Computed values

r2SCAN+rVV10 predicts that glassy (Al2O3)0.316(BaO)0.316(SiO2)0.224(CaO)0.145 (remark: a learned potential made the glass) has a density of 3.612 g/cm³, a Young's modulus of 73.064 GPa, a mean coordination of the cations of 5.068, a mean bond length of 2.189 Å and a formation energy of -3.243 eV/atom.
r2SCAN+rVV10 gives glassy (SiO2)0.605(B2O3)0.163(GeO2)0.14(SrO)0.093 (remark: a learned potential made the glass) a density of 2.57 g/cm³.